Calculations on TaNi2 on Si (110) with r2SCAN with HSE06 band edges (remark: this method failed its lab check) yield an electron barrier of 0.46 eV and a hole barrier of 0.66 eV.

Calculations on LaB6 on 6H-SiC (000-1) with r2SCAN yield an interface energy of 2.70 J/m².

With r2SCAN+rVV10, we obtain for monoclinic ZrO2 (110) covered by anti-ThCr2Si2-type La2BiO2 (101) a shortest distance across of 2.01 Å and an interface dipole of -0.27 eV.

With r2SCAN+rVV10 with HSE06 band edges, we obtain for R-3m Ba2NF(01-12) on Fm-3m HfO2(111) a valence offset (film less substrate) of 4.50 eV and a conduction offset (film less substrate) of 0.90 eV.

Calculations on AuGa2 on SiGe (001) with r2SCAN yield an interface energy of 0.82 J/m².

With r2SCAN, we obtain for an amorphous BeO/Si stack (remark: a learned potential made the glass; this method failed its lab check) an insulator density of 2.383 g/cm³ and an insulator's optical permittivity of 2.650.

With r2SCAN+rVV10, we obtain for a tetragonal Ga2AsP (112) [zincblende (110)]/tetragonal ZnGeP2 (110) heterostructure, coincidence cell 3 (remark: not checked against measurements) a valence offset (film less substrate) of 0.17 eV and a conduction offset (film less substrate) of 0.16 eV.

With r2SCAN+rVV10, we obtain for cubic InSb (110) covered by CsCl-type YbIn (110) (remark: this method failed a lab check: work of separation) a work of separation of 1.31 J/m².